an interstitial H2O (molecular or as 2 OH) in a-In-Ga-Zn-O with In:Ga:Zn = 1:2:1 (at a site beside a void where it rests at charge 0 as two hydroxyls, with O bonded to Ga at 1.88 Å, Ga at 1.90 Å, and O bonded to Ga at 1.98 Å, Ga at 2.00 Å) was studied in r2SCAN (remark: a learned potential made the glass; not checked against measurements, and a related check on crystals missed; one site in one model), where its energy change on splitting the molecule into two hydroxyl groups equals -0.57 eV.

Within r²SCAN molecular dynamics, a recoiling O atom in Al2O3 (corundum structure, bonded to 4 Al, 190-atom cell at 0 K, kicked along [-0.2 -0.8 1 -0.17], 61° from pointing at a bonded neighbour, on a line that passes 0.9 Å from the Al atom 3.1 Å ahead) is found to have a max. KE of any other atom (E$_{PKA}$ = 11.9 eV) of 1.1 eV, a max. KE of any other atom (E$_{PKA}$ = 14.3 eV) of 1.6 eV, a max. KE of any other atom (E$_{PKA}$ = 17.2 eV) of 2.2 eV, a max. KE of any other atom (E$_{PKA}$ = 20.6 eV) of 2.6 eV, a max. KE of any other atom (E$_{PKA}$ = 22.6 eV) of 2.6 eV and a max. KE of any other atom (E$_{PKA}$ = 24.8 eV) of 2.4 eV.

Within LAK + Boltzmann transport with a constant mean free path, L11 silver antimony telluride (r2SCAN-optimized geometry) (remark: not checked against measurements; without dispersion, so weakly bound layers or chains may lie too far apart; the lattice has imaginary phonons at 295 K in one or more functionals) is found to have a transverse orbital magnetoresistance ratio averaged over three axes for field times mean free path of 100 T nm of 3.9 %, a transverse orbital magnetoresistance ratio averaged over three axes for field times mean free path of 1000 T nm of 200 %, a three-axis-averaged longitudinal orbital magnetoresistance at Bλ = 100 T·nm of 1.8 % and a three-axis-averaged longitudinal orbital magnetoresistance at Bλ = 1000 T·nm of 41 %.

Within PBEsol, rutile TiO$_2$ with 2 Ti replaced by Sc and 1 oxygen vacancy in a supercell of 8 formula units ((101) layer lattice-matched by strain to IrO$_2$, lowest in energy of the arrangements tried, space group P1, parent rutile cell axes, single domain under constant strain at 0 K) (remark: the same calculation in r2SCAN+rVV10 missed its lab check; undoped rutile TiO2 comes out much too soft) is found to have an isotropic average of the static dielectric tensor of 38.3, a zero-frequency dielectric constant for E ⊥ film plane of 44.5, an a-axis static dielectric constant of 37.7, a static ε$_r$ along b of 34.9 and a static k value in the c direction of 42.4.

Within harmonic transition-state theory on rev-vdW-DF2, the reaction Al(acac)(CH3)2* → Al(acac)(CH3)* + CH3* on Mo(111) (acac: acetylacetonate) (remark: this method missed its lab check on barriers) is found to have a log10 of the forward rate constant in s⁻¹ at 200 °C of 7.6, a log10 of the forward rate constant in s⁻¹ at 300 °C of 8.7, a log10 of the forward rate constant in s⁻¹ at 400 °C of 9.4, a log10 of the reverse rate constant in s⁻¹ at 300 °C, per site at unit coverages of 2.6 and a log10 of the reactive sticking coefficient at 300 °C of 0.0.

The etch step (*O)2(*SiH)SiH + HCl(g) → (*O)(*SiH)SiHCl + *OH (HCl breaking the Si-O back bond; O inserted in two of its back bonds) on (2×1) Si(100) with one hydrogen atom chemisorbed on each atom of the surface dimers (cell area 1.18 nm²) was studied in rev-vdW-DF2//r²SCAN+rVV10 (remark: not checked against measurements), where its E$_{ads}$ = E(surface + reactant) − E(surface) − E(reactant) equals -0.29 eV and its ΔE (separated reactants → product) equals -0.23 eV.

Within rev-vdW-DF2//r²SCAN+rVV10, the reaction Sc* + 3 F* + 3 HCOOH(g) → Sc vacancy + Sc(HCOO)3(g) + 3 HF(g) at a top Sc atom (originally bonded to 5 F) on ScF$_3$(100) surface at its five-coordinated site (1.62 nm² supercell) (remark: r2SCAN+rVV10 missed its lab check on which materials etch; the vacancy's form may be peculiar to r2SCAN+rVV10) is found to have a total reaction energy per atom removed of 4.90 eV.

Within PBE0-D3(BJ), gaseous IrCp(CO)(thf) (thf: tetrahydrofuran) is found to have a permanent dipole moment of 4.64 D, a highest occupied molecular orbital eigenvalue, ε$_{HOMO}$ of -4.58 eV, a calculated energy difference between the LUMO and the HOMO of 4.02 eV, a ZPE of 556.2 kJ/mol, an absolute entropy at 298 K (standard state) of 491 J/(mol K) and a harmonic frequency of the strongest IR band of 2016 cm-1.

The reaction O-H* + Ru(EtCp)2 → O-Ru(EtCp)* + EtCpH (Ru(EtCp)2 = bis(ethylcyclopentadienyl)ruthenium) at a full inhibitor layer of butanethiol (bound by BuSH + OH* → C4H9S* + H2O; 5.2 per nm²), less one molecule per cell, on a-InGaZnO$_4$ with a surface OH coverage of 6.9 per nm² (surface cell area 1.16 nm²) was studied in rev-vdW-DF2//r²SCAN+rVV10 (remark: not checked against measurements; a higher saddle may lie on the way; a lower path may exist; a spectator ligand has slipped on or left its metal; one patch of a glass that a learned potential made; the reference layer relaxed to a lower form; the slab has a lower form), where its transition-state level, with the zero of energy at the separated reactants equals 3.50 eV, its E$_a$ from the adsorbed state equals 4.15 eV and its transition-state destabilization by the inhibitor (positive if raised), inhibited minus uninhibited surface at their respective best sites equals 2.79 eV.

Within B2GP-PLYP-D3(BJ)//ωB97X-D3(BJ), the gas-phase dissociative ionization e⁻ + PhCN → C7H4N (SMILES N#Cc1[c]cccc1) + H⁺ + 2 e⁻ (parent molecule: benzonitrile) (remark: this method's mean absolute error is over its lab check's limit) is found to have a thermodynamic threshold energy at 0 K of 18.42 eV.

Within r2SCAN, Br replacing O in monoclinic hafnia (3-fold Hf-coordinated O site, mean distance 2.08 Å, total magnetic moment 1 μB for q = +4 and 0 μB for q = +3) (remark: it has rearranged away from the named sites; one charge is never the lowest (negative U); one charge would lose its carrier to a band) is found to have a total mass-weighted distortion ΔQ (+4/+3) of 3.06 amu^½ Å and a peak atomic displacement for the +4/+3 charge-state pair of 0.17 Å.

Cu interstitial in a-Na$_2$Si$_2$O$_5$ (for q = 0, averaged over cells with only the lowest-energy site of each counted) was studied in r²SCAN+rVV10 on r²SCAN geometries (remark: not checked against measurements; a learned potential made the glass; charge or spin leaves the guest in some cells), where its solution energy with bulk copper as the reference state equals 2.54 eV and its dissolution energy with respect to a free Cu atom equals -1.59 eV.

W(N(CH3)2)2 adsorbed on Si-terminated tetragonal WSi2(112) was studied in rev-vdW-DF2 (remark: this method missed its lab check), where its formation energy relative to W(s), CH$_4$(g), NH$_3$(g) and H$_2$(g) equals 1.98 eV.

Within r²SCAN+rVV10, the etch step (*O)3Si(CH3) + HCl(g) → (*O)2SiCl(CH3) + *OH (HCl breaking the Si-O back bond) on α-cristobalite SiO$_2$(101) surface with 4.9 single silanols/nm² (cell area 1.63 nm²) (remark: this method missed its lab check on barriers) is found to have an energy barrier from the adsorbed reactants to the transition state of 1.77 eV, a transition-state energy minus the sum of the isolated reactant energies of 1.30 eV and a backward barrier of 1.18 eV.

The reaction C4H9O2* + H2 → C4H10O2 + H* at a full inhibitor layer of butanal (bound by butanal + H* → C4H9O*; 3.0 per nm²) on hydroxylated monoclinic ZrO2(-111), with 4.5 bridging OH per nm² (1.33 nm² cell, gas at 10 Pa) was studied in transition-state theory on r²SCAN+rVV10 (remark: this method missed its lab check on layers' densities and losses; the reference surface relaxed to a lower form), where its Arrhenius activation energy of the reaction from the adsorbed state at 250 °C equals 1.25 eV, its log10 of the pre-exponential factor for the reaction from the adsorbed state in s⁻¹ at 250 °C equals 10.8, its log10 of the first-order rate constant for reaction of the adsorbed species, in s⁻¹, at 250 °C equals -1.3, its log10(k_−1/s⁻¹) for the reverse step at 250 °C equals 12.2, its Arrhenius activation energy for product desorption into the gas phase at 250 °C equals 1.52 eV and its log10(ν$_{des}$ / s⁻¹) of the gaseous product at 250 °C equals 18.4.

Within r2SCAN, InAs:Sn (F-43m, [Sn] = 1.1×10²¹ cm⁻³, 6.25% of the In sublattice) (ordered neutral dopants, r2SCAN+rVV10 lattice parameters of the pristine host, spin-orbit coupling neglected) (remark: the same calculation in HSE06 missed its lab check; the sampled k-points may miss some valleys) is found to have a height of the Fermi level above the valence band top of 1.417 eV, an increase in the optical gap ΔE$_g$,opt of 1.408 eV, an electron effective mass from the plasma frequency of 0.265 m₀ and an unscreened free-carrier plasma energy of 2.40 eV.